First-principles data

At the r2SCAN on r2SCAN+rVV10 geometries level, a Zr atom (in C4H13N2OZr; bonded to 2 N and O, and to 3 O of the surface) of the adsorbed product of the step O-Zr(NMe2)3* + H2O → O-Zr(NMe2)2(OH)* + HNMe2 (earlier: Zr(NMe2)4 binds at O-H and loses NMe2 as HNMe2) on hexagonal La$_2$O$_3$(0001) hydroxylated to 10.0 OH groups/nm² (at a coverage of 0.83/nm²) (remark: one of several forms of this termination; the surface is metastable, as it has a lower form; the product may have lower forms; a little less sure, as it converged slowly) shows a Bader atomic charge q(Zr) in the core-hole final state, hole charge counted of 2.55 e and an adsorbate Bader electron gain in the core-hole state (overstates charge transfer) of 0.40.
At the r2SCAN on r2SCAN+rVV10 geometries level, a surface Zr atom (bonded to 6 O, and to Cl of the adsorbate; 1.5 Å below the adsorbate-free surface's top heavy atom; one of 2 alike) beside reacted PCl3 (split into ClP (on O) and 2 × Cl (on Zr)) on hydroxylated (-111) face of monoclinic-phase ZrO$_2$ bearing 4.5 bridging OH groups per square nanometer (at a coverage of 0.75/nm²) (remark: other products may be lower) shows a Bader charge on Zr in the ground state of 2.64 e, a Bader atomic charge q(Zr) in the core-hole final state, hole charge counted of 2.67 e and a peak-to-peak variation of the initial-state zirconium 3d5/2 shift among like atoms of 0.07 eV.
At the r2SCAN level, (0001) cleavage through a layer of substitutional Zr on Ru sites in hexagonal Ru (ruthenium metal) (space group No. 194) (Zr in the uncleaved crystal, Zr areal density 3.95 nm⁻², i.e. 1 per 4 primitive 2D cells, uncharged cell, interlayer spacing 2.13 Å at the cut) shows a Zr Bader charge of 1.57 e, a shortest Zr-Ru interatomic distance of 2.704 Å and an out-of-plane expansion at the sheet of 0.13 Å.
At the r2SCAN level, Zr diffusion via vacancies in cubic RuAl (ruthenium monoaluminide) (space group No. 221) (replacing aluminum, with an aluminum-site vacancy as its partner) (remark: a structure wasn't relaxed in its final electronic state; in the lowest pair an atom of Ru has filled the Al vacancy and left its own site empty) shows a net atomic charge of Zr from Bader analysis, lowest-energy state of 1.56 e, a μ(Zr) in the lowest-energy state of 0 μ_B, a defect relaxation volume in the ground state of 6.8 Å3, a shortest Zr-Ru distance in the lowest-energy state of 2.63 Å and a shortest Zr-Al distance in the lowest-energy state of 2.97 Å.
According to r2SCAN, a nearest-neighbor La$_\text{Zr}$–Al$_\text{Hf}$ pair in ordered Hf$_{0.5}$Zr$_{0.5}$O$_2$ (space group No. 7) (polar orthorhombic phase, Hf and Zr in alternate (001) planes, charge -2, atom: Zr with 7 O at 1.99 to 2.32 Å, 3.8 Å from the defect) has a ground-state Bader charge of Zr of 2.64 e and a Zr Bader charge variation ΔQ with respect to the perfect lattice of -0.03 e.